DFT results

transition-state theory with Eckart tunneling on PBE0-D3(BJ)//ωB97X-D3(BJ) predicts that RhCl3 + Al(C2H5)3 → Rh(C2H5)Cl2 + Al(C2H5)2Cl (gas-phase ligand exchange) (remark: not checked against measurements; in ωB97M-V at 300 °C it's limited by collisions, so only an upper bound; a ground state's spin is unsure; overstated, as the saddle lies below the reactants; the pair may be trapped as a complex) has a log₁₀[k∞(100 °C)/(cm³ molec⁻¹ s⁻¹)] of -9.6, a log₁₀[k∞(200 °C)/(cm³ molec⁻¹ s⁻¹)] of -9.5, a log₁₀[k∞(300 °C)/(cm³ molec⁻¹ s⁻¹)] of -9.5 and a log₁₀[k∞(400 °C)/(cm³ molec⁻¹ s⁻¹)] of -9.5.
transition-state theory with Eckart tunneling on PBE0-D3(BJ)//ωB97X-D3(BJ) gives BBr3 + SiH3N(CH3)2 → BBr2N(CH3)2 + SiH3Br (gas-phase ligand exchange) (remark: not checked against measurements; overstated, as the saddle lies below the reactants) a log₁₀[k∞(100 °C)/(cm³ molec⁻¹ s⁻¹)] of -11.0, a log₁₀[k∞(200 °C)/(cm³ molec⁻¹ s⁻¹)] of -12.0, a log₁₀[k∞(300 °C)/(cm³ molec⁻¹ s⁻¹)] of -12.7 and a log₁₀[k∞(400 °C)/(cm³ molec⁻¹ s⁻¹)] of -13.1.
transition-state theory with Eckart tunneling on PW6B95-D3(BJ)//ωB97X-D3(BJ) (ωB97X-V for some structures) gives the gas-phase conversion of MoOCl4 to MoO(SiH3)Cl3 via silylation by SiH4 with release of HCl (remark: not checked against measurements) a log₁₀[k∞(100 °C)/(cm³ molec⁻¹ s⁻¹)] of -28.9, a log₁₀[k∞(200 °C)/(cm³ molec⁻¹ s⁻¹)] of -25.5, a log₁₀[k∞(300 °C)/(cm³ molec⁻¹ s⁻¹)] of -23.2 and a log₁₀[k∞(400 °C)/(cm³ molec⁻¹ s⁻¹)] of -21.6.
transition-state theory with Eckart tunneling on PW6B95-D3(BJ)//ωB97X-D3(BJ) predicts that the formation of Cu(NH2)2Cl from CuCl and N2H4 by gas-phase oxidative addition (remark: the same calculation in ωB97M-V missed its lab check on rates; spin-contaminated; may be far slower at low pressure; the pair may be trapped as a complex) has a log₁₀[k∞(100 °C)/(cm³ molec⁻¹ s⁻¹)] of -14.7, a log₁₀[k∞(200 °C)/(cm³ molec⁻¹ s⁻¹)] of -14.4, a log₁₀[k∞(300 °C)/(cm³ molec⁻¹ s⁻¹)] of -14.2 and a log₁₀[k∞(400 °C)/(cm³ molec⁻¹ s⁻¹)] of -14.0.
transition-state theory with Eckart tunneling on ωB97M-V//ωB97X-D3(BJ) predicts that the bimolecular gas-phase abstraction step H + SiBr4 → SiBr3 + HBr has a log₁₀[k∞(100 °C)/(cm³ molec⁻¹ s⁻¹)] of -17.1, a log₁₀[k∞(200 °C)/(cm³ molec⁻¹ s⁻¹)] of -15.6, a log₁₀[k∞(300 °C)/(cm³ molec⁻¹ s⁻¹)] of -14.6 and a log₁₀[k∞(400 °C)/(cm³ molec⁻¹ s⁻¹)] of -13.8.
transition-state theory with Eckart tunneling on PW6B95-D3(BJ)//ωB97X-D3(BJ) gives the gas-phase conversion of Ti(CH3)Cl3 to Ti(SiH3)Cl3 via silylation by Si2H6 with release of SiH3CH3 (remark: not checked against measurements; a lower saddle may exist) a log₁₀[k∞(100 °C)/(cm³ molec⁻¹ s⁻¹)] of -33.6, a log₁₀[k∞(200 °C)/(cm³ molec⁻¹ s⁻¹)] of -29.8, a log₁₀[k∞(300 °C)/(cm³ molec⁻¹ s⁻¹)] of -27.2 and a log₁₀[k∞(400 °C)/(cm³ molec⁻¹ s⁻¹)] of -25.4.
transition-state theory with Eckart tunneling on ωB97M-V//ωB97X-D3(BJ) predicts that the gas-phase reaction MoO2Br2 + C6H5OH → MoO2(OC6H5)Br + HBr (second reactant: a molecular model of a phenolic hydroxyl; surface modeled: an oxidised carbon mask, or a resist) (remark: not checked against measurements) has a log₁₀[k∞(100 °C)/(cm³ molec⁻¹ s⁻¹)] of -22.1, a log₁₀[k∞(200 °C)/(cm³ molec⁻¹ s⁻¹)] of -20.7, a log₁₀[k∞(300 °C)/(cm³ molec⁻¹ s⁻¹)] of -19.8 and a log₁₀[k∞(400 °C)/(cm³ molec⁻¹ s⁻¹)] of -19.1.
transition-state theory with Eckart tunneling on PBE0-D3(BJ)//ωB97X-D3(BJ) predicts that the oxidative addition step Ir(acac)(CO) (g) + NH3 (g) → IrH(acac)(NH2)(CO) (g) (acac: acetylacetonate) (remark: the same calculation in ωB97M-V missed its lab check on rates; in ωB97M-V at 300 °C it's limited by collisions, so only an upper bound; overstated, as the saddle lies below the reactants; may be far slower at low pressure; the pair may be trapped as a complex) has a log₁₀[k∞(100 °C)/(cm³ molec⁻¹ s⁻¹)] of -9.3, a log₁₀[k∞(200 °C)/(cm³ molec⁻¹ s⁻¹)] of -9.2, a log₁₀[k∞(300 °C)/(cm³ molec⁻¹ s⁻¹)] of -9.2 and a log₁₀[k∞(400 °C)/(cm³ molec⁻¹ s⁻¹)] of -9.2.
transition-state theory with Eckart tunneling on ωB97M-V//ωB97X-D3(BJ) predicts that the gas-phase reaction HfCpCl3 + Si(NH2)(OSiH3)3 → Hf(NHSi(OSiH3)3)Cl3 + CpH (second reactant: a molecular model of an amino group on oxide; surface modeled: silicon oxynitride) (remark: not checked against measurements; another of the model's groups binds in the highest saddle, which may lie too low) has a log₁₀[k∞(100 °C)/(cm³ molec⁻¹ s⁻¹)] of -29.9, a log₁₀[k∞(200 °C)/(cm³ molec⁻¹ s⁻¹)] of -27.6, a log₁₀[k∞(300 °C)/(cm³ molec⁻¹ s⁻¹)] of -26.0 and a log₁₀[k∞(400 °C)/(cm³ molec⁻¹ s⁻¹)] of -24.8.
transition-state theory with Eckart tunneling on PBE0-D3(BJ)//ωB97X-D3(BJ) predicts that the gas-phase reaction HfCpCl3 + Si(NH2)(OSiH3)3 → Hf(NH2)CpCl2 + SiCl(OSiH3)3 (second reactant: a molecular model of an amino group on oxide; surface modeled: silicon oxynitride) (remark: not checked against measurements; another of the model's groups binds in the highest saddle, which may lie too low) has a log₁₀[k∞(100 °C)/(cm³ molec⁻¹ s⁻¹)] of -23.8, a log₁₀[k∞(200 °C)/(cm³ molec⁻¹ s⁻¹)] of -22.9, a log₁₀[k∞(300 °C)/(cm³ molec⁻¹ s⁻¹)] of -22.2 and a log₁₀[k∞(400 °C)/(cm³ molec⁻¹ s⁻¹)] of -21.8.
transition-state theory with Eckart tunneling on PBE0-D3(BJ)//ωB97X-D3(BJ) gives the gas-phase addition of SiH4 to MoOCl3 to form MoH(SiH3O)Cl3 (remark: not checked against measurements; may be far slower at low pressure) a log₁₀[k∞(100 °C)/(cm³ molec⁻¹ s⁻¹)] of -22.6, a log₁₀[k∞(200 °C)/(cm³ molec⁻¹ s⁻¹)] of -20.7, a log₁₀[k∞(300 °C)/(cm³ molec⁻¹ s⁻¹)] of -19.5 and a log₁₀[k∞(400 °C)/(cm³ molec⁻¹ s⁻¹)] of -18.6.
transition-state theory with Eckart tunneling on PW6B95-D3(BJ)//ωB97X-D3(BJ) predicts that the gas-phase ligand exchange NbF5 + SiH(CH3)3 → NbHF4 + SiF(CH3)3 (remark: not checked against measurements) has a log₁₀[k∞(100 °C)/(cm³ molec⁻¹ s⁻¹)] of -21.5, a log₁₀[k∞(200 °C)/(cm³ molec⁻¹ s⁻¹)] of -20.0, a log₁₀[k∞(300 °C)/(cm³ molec⁻¹ s⁻¹)] of -19.1 and a log₁₀[k∞(400 °C)/(cm³ molec⁻¹ s⁻¹)] of -18.4.
transition-state theory with Eckart tunneling on PW6B95-D3(BJ)//ωB97X-D3(BJ) (ωB97X-V for some structures) predicts that the gas-phase oxidative addition NiCl2 + NH3 → NiH(NH2)Cl2 (remark: the same calculation in ωB97M-V missed its lab check on rates; needs a change of spin, so may be far slower; may be far slower at low pressure; the pair may be trapped as a complex) has a log₁₀ k∞ at 100 °C (singlet PES, k∞ in cm³ molec⁻¹ s⁻¹) of -43.4, a log₁₀ k∞ at 200 °C (singlet PES, k∞ in cm³ molec⁻¹ s⁻¹) of -36.9, a log₁₀ k∞ at 300 °C (singlet PES, k∞ in cm³ molec⁻¹ s⁻¹) of -32.6 and a log₁₀ k∞ at 400 °C (singlet PES, k∞ in cm³ molec⁻¹ s⁻¹) of -29.6.
transition-state theory with Eckart tunneling on PBE0-D3(BJ)//ωB97X-D3(BJ) gives the gas-phase ligand exchange Ru(C2H5)Cp(CO)2 + AlI3 → RuCpI(CO)2 + Al(C2H5)I2 (remark: not checked against measurements) a log₁₀[k∞(100 °C)/(cm³ molec⁻¹ s⁻¹)] of -18.4, a log₁₀[k∞(200 °C)/(cm³ molec⁻¹ s⁻¹)] of -18.0, a log₁₀[k∞(300 °C)/(cm³ molec⁻¹ s⁻¹)] of -17.7 and a log₁₀[k∞(400 °C)/(cm³ molec⁻¹ s⁻¹)] of -17.5.
transition-state theory with Eckart tunneling on ωB97M-V//ωB97X-D3(BJ) predicts that the gas-phase abstraction MoO2(acac)2 + H → MoO2(CH3C(O)CHC(CH2)O)(acac) + H2 (acac: acetylacetonate) (remark: not checked against measurements) has a log₁₀[k∞(100 °C)/(cm³ molec⁻¹ s⁻¹)] of -14.9, a log₁₀[k∞(200 °C)/(cm³ molec⁻¹ s⁻¹)] of -14.1, a log₁₀[k∞(300 °C)/(cm³ molec⁻¹ s⁻¹)] of -13.5 and a log₁₀[k∞(400 °C)/(cm³ molec⁻¹ s⁻¹)] of -13.0.
transition-state theory with Eckart tunneling on PBE0-D3(BJ)//ωB97X-D3(BJ) gives the gas-phase addition of SiH4 to MoO2Cl2 to form MoO(SiH3)(OH)Cl2 (remark: not checked against measurements; may be far slower at low pressure) a log₁₀[k∞(100 °C)/(cm³ molec⁻¹ s⁻¹)] of -34.8, a log₁₀[k∞(200 °C)/(cm³ molec⁻¹ s⁻¹)] of -30.4, a log₁₀[k∞(300 °C)/(cm³ molec⁻¹ s⁻¹)] of -27.4 and a log₁₀[k∞(400 °C)/(cm³ molec⁻¹ s⁻¹)] of -25.2.
transition-state theory with Eckart tunneling on PW6B95-D3(BJ)//ωB97X-D3(BJ) predicts that the gas-phase conversion of SnCl4 to Sn(SiH3)Cl3 via silylation by SiH4 with release of HCl (remark: not checked against measurements) has a log₁₀[k∞(100 °C)/(cm³ molec⁻¹ s⁻¹)] of -38.8, a log₁₀[k∞(200 °C)/(cm³ molec⁻¹ s⁻¹)] of -33.2, a log₁₀[k∞(300 °C)/(cm³ molec⁻¹ s⁻¹)] of -29.5 and a log₁₀[k∞(400 °C)/(cm³ molec⁻¹ s⁻¹)] of -26.9.
transition-state theory with Eckart tunneling on ωB97M-V//ωB97X-D3(BJ) gives the gas-phase conversion of TaCl5 to Ta(SiCl3)Cl4 via silylation by SiHCl3 with release of HCl (remark: not checked against measurements) a log₁₀[k∞(100 °C)/(cm³ molec⁻¹ s⁻¹)] of -36.9, a log₁₀[k∞(200 °C)/(cm³ molec⁻¹ s⁻¹)] of -32.3, a log₁₀[k∞(300 °C)/(cm³ molec⁻¹ s⁻¹)] of -29.2 and a log₁₀[k∞(400 °C)/(cm³ molec⁻¹ s⁻¹)] of -27.1.
transition-state theory with Eckart tunneling on PBE0-D3(BJ)//ωB97X-D3(BJ) predicts that the gas-phase addition RuO4 + H2 → RuH(O)3(OH) (remark: not checked against measurements; may be far slower at low pressure) has a log₁₀[k∞(100 °C)/(cm³ molec⁻¹ s⁻¹)] of -40.5, a log₁₀[k∞(200 °C)/(cm³ molec⁻¹ s⁻¹)] of -35.5, a log₁₀[k∞(300 °C)/(cm³ molec⁻¹ s⁻¹)] of -31.5 and a log₁₀[k∞(400 °C)/(cm³ molec⁻¹ s⁻¹)] of -28.6.
transition-state theory with Eckart tunneling on CCSD(T)//ωB97X-D3(BJ) gives the gas-phase protolysis HfF4 + HCOOH → Hf(HCOO)F3 + HF (remark: the same calculation in ωB97M-V missed its lab check on rates; overstated, as the saddle lies below the reactants; its basis overbinds saddles with such heavy atoms, so the barrier is probably too low) a log₁₀[k∞(100 °C)/(cm³ molec⁻¹ s⁻¹)] of -11.6, a log₁₀[k∞(200 °C)/(cm³ molec⁻¹ s⁻¹)] of -12.1, a log₁₀[k∞(300 °C)/(cm³ molec⁻¹ s⁻¹)] of -12.4 and a log₁₀[k∞(400 °C)/(cm³ molec⁻¹ s⁻¹)] of -12.6.
transition-state theory with Eckart tunneling on PBE0-D3(BJ)//ωB97X-D3(BJ) gives the gas-phase reaction RuO4 + SiCl(OSiH3)3 → RuO3(OSi(OSiH3)3)Cl (second reactant: a molecular model of a chloride; surface modeled: silica) (remark: not checked against measurements) a log₁₀[k∞(100 °C)/(cm³ molec⁻¹ s⁻¹)] of -34.5, a log₁₀[k∞(200 °C)/(cm³ molec⁻¹ s⁻¹)] of -30.6, a log₁₀[k∞(300 °C)/(cm³ molec⁻¹ s⁻¹)] of -27.9 and a log₁₀[k∞(400 °C)/(cm³ molec⁻¹ s⁻¹)] of -26.1.
transition-state theory with Eckart tunneling on ωB97M-V//ωB97X-D3(BJ) (ωB97X-V for some structures) gives the gas-phase oxidative addition MoCp(CO)(NO) + CH3CH2I → Mo(C2H5)CpI(CO)(NO) (remark: this method missed its lab check on rates; may be far slower at low pressure; backside and radical paths weren't searched) a log₁₀[k∞(100 °C)/(cm³ molec⁻¹ s⁻¹)] of -17.8, a log₁₀[k∞(200 °C)/(cm³ molec⁻¹ s⁻¹)] of -17.4, a log₁₀[k∞(300 °C)/(cm³ molec⁻¹ s⁻¹)] of -17.1 and a log₁₀[k∞(400 °C)/(cm³ molec⁻¹ s⁻¹)] of -16.8.
transition-state theory with Eckart tunneling on PBE0-D3(BJ)//ωB97X-D3(BJ) (ωB97X-V for some structures) gives the gas-phase addition WOF4 + H2O → W(OH)2F4 (remark: not checked against measurements; may be far slower at low pressure) a log₁₀[k∞(100 °C)/(cm³ molec⁻¹ s⁻¹)] of -21.7, a log₁₀[k∞(200 °C)/(cm³ molec⁻¹ s⁻¹)] of -20.0, a log₁₀[k∞(300 °C)/(cm³ molec⁻¹ s⁻¹)] of -18.8 and a log₁₀[k∞(400 °C)/(cm³ molec⁻¹ s⁻¹)] of -17.9.
transition-state theory with Eckart tunneling on ωB97M-V//ωB97X-D3(BJ) gives the gas-phase abstraction Ir(EtCp)(cod) + CH3 → Ir(cyclo[CH2CH2CHCHCH2CHCHCH])(EtCp) + CH4 (cod: 1,5-cyclooctadiene) (remark: not checked against measurements) a log₁₀[k∞(100 °C)/(cm³ molec⁻¹ s⁻¹)] of -17.8, a log₁₀[k∞(200 °C)/(cm³ molec⁻¹ s⁻¹)] of -16.9, a log₁₀[k∞(300 °C)/(cm³ molec⁻¹ s⁻¹)] of -16.3 and a log₁₀[k∞(400 °C)/(cm³ molec⁻¹ s⁻¹)] of -15.8.
transition-state theory with Eckart tunneling on r2SCAN-D4//ωB97X-D3(BJ) predicts that the gas-phase abstraction Ru(EtCp)2 + CH3 → Ru(cyclo[C(CHCH3)CHCHCHCH])(EtCp) + CH4 (remark: not checked against measurements) has a log₁₀[k∞(100 °C)/(cm³ molec⁻¹ s⁻¹)] of -16.3, a log₁₀[k∞(200 °C)/(cm³ molec⁻¹ s⁻¹)] of -15.7, a log₁₀[k∞(300 °C)/(cm³ molec⁻¹ s⁻¹)] of -15.2 and a log₁₀[k∞(400 °C)/(cm³ molec⁻¹ s⁻¹)] of -14.8.
transition-state theory with Eckart tunneling on ωB97M-V//ωB97X-D3(BJ) predicts that the formation of NiH(CH3O)(CO)3 from Ni(CO)3 and CH3OH by gas-phase oxidative addition (remark: this method missed its lab check on rates; a far lower saddle may exist; may be far slower at low pressure) has a log₁₀[k∞(100 °C)/(cm³ molec⁻¹ s⁻¹)] of -37.9, a log₁₀[k∞(200 °C)/(cm³ molec⁻¹ s⁻¹)] of -32.7, a log₁₀[k∞(300 °C)/(cm³ molec⁻¹ s⁻¹)] of -29.3 and a log₁₀[k∞(400 °C)/(cm³ molec⁻¹ s⁻¹)] of -26.9.
transition-state theory with Eckart tunneling on PBE0-D3(BJ)//ωB97X-D3(BJ) predicts that the gas-phase addition of NH3 to MoO2Cl2 to form MoO(NH2)(OH)Cl2 (remark: not checked against measurements; may be far slower at low pressure) has a log₁₀[k∞(100 °C)/(cm³ molec⁻¹ s⁻¹)] of -25.9, a log₁₀[k∞(200 °C)/(cm³ molec⁻¹ s⁻¹)] of -23.4, a log₁₀[k∞(300 °C)/(cm³ molec⁻¹ s⁻¹)] of -21.6 and a log₁₀[k∞(400 °C)/(cm³ molec⁻¹ s⁻¹)] of -20.4.
transition-state theory with Eckart tunneling on ωB97M-V//ωB97X-D3(BJ) predicts that MoCl4 + SiH(CH3)3 → MoHCl3 + SiCl(CH3)3 (gas-phase ligand exchange) (remark: not checked against measurements) has a log₁₀[k∞(100 °C)/(cm³ molec⁻¹ s⁻¹)] of -24.2, a log₁₀[k∞(200 °C)/(cm³ molec⁻¹ s⁻¹)] of -22.2, a log₁₀[k∞(300 °C)/(cm³ molec⁻¹ s⁻¹)] of -20.9 and a log₁₀[k∞(400 °C)/(cm³ molec⁻¹ s⁻¹)] of -20.0.
transition-state theory with Eckart tunneling on r2SCAN-D4//ωB97X-D3(BJ) predicts that the gas-phase oxidative addition Ru(dmbd)(CO)2 + CH3OH → RuH(CH3O)(dmbd)(CO)2 (dmbd: 2,3-dimethylbutadiene) (remark: the same calculation in ωB97M-V missed its lab check on rates; part of the path wasn't followed, so the barrier may be higher; may be far slower at low pressure) has a log₁₀[k∞(100 °C)/(cm³ molec⁻¹ s⁻¹)] of -24.5, a log₁₀[k∞(200 °C)/(cm³ molec⁻¹ s⁻¹)] of -22.5, a log₁₀[k∞(300 °C)/(cm³ molec⁻¹ s⁻¹)] of -21.2 and a log₁₀[k∞(400 °C)/(cm³ molec⁻¹ s⁻¹)] of -20.2.
transition-state theory with Eckart tunneling on PBE0-D3(BJ)//ωB97X-D3(BJ) predicts that the bimolecular gas-phase abstraction step H + GeCl2 → GeCl + HCl (remark: overstated, as the saddle lies below the reactants; the pair may be trapped as a complex) has a log₁₀[k∞(100 °C)/(cm³ molec⁻¹ s⁻¹)] of -8.7, a log₁₀[k∞(200 °C)/(cm³ molec⁻¹ s⁻¹)] of -8.8, a log₁₀[k∞(300 °C)/(cm³ molec⁻¹ s⁻¹)] of -9.0 and a log₁₀[k∞(400 °C)/(cm³ molec⁻¹ s⁻¹)] of -9.1.
transition-state theory with Eckart tunneling on PBE0-D3(BJ)//ωB97X-D3(BJ) gives the gas-phase reaction WF6 + cyclo[OSiH2OSiH2OSiH2] → W(OSiH2OSiH2OSiH2F)F5 (second reactant: a molecular model of a siloxane ring of three Si; surface modeled: silica) (remark: not checked against measurements; part of the path wasn't followed, so the barrier may be higher) a log₁₀[k∞(100 °C)/(cm³ molec⁻¹ s⁻¹)] of -25.8, a log₁₀[k∞(200 °C)/(cm³ molec⁻¹ s⁻¹)] of -23.4, a log₁₀[k∞(300 °C)/(cm³ molec⁻¹ s⁻¹)] of -21.8 and a log₁₀[k∞(400 °C)/(cm³ molec⁻¹ s⁻¹)] of -20.7.
transition-state theory with Eckart tunneling on PW6B95-D3(BJ)//ωB97X-D3(BJ) gives the gas-phase oxidative addition Rh(hfac)(CO)2 + H2 → RhH2(hfac)(CO)2 (hfac: hexafluoroacetylacetonate) (remark: the same calculation in ωB97M-V missed its lab check on rates; may be far slower at low pressure) a log₁₀[k∞(100 °C)/(cm³ molec⁻¹ s⁻¹)] of -25.4, a log₁₀[k∞(200 °C)/(cm³ molec⁻¹ s⁻¹)] of -22.4, a log₁₀[k∞(300 °C)/(cm³ molec⁻¹ s⁻¹)] of -20.5 and a log₁₀[k∞(400 °C)/(cm³ molec⁻¹ s⁻¹)] of -19.1.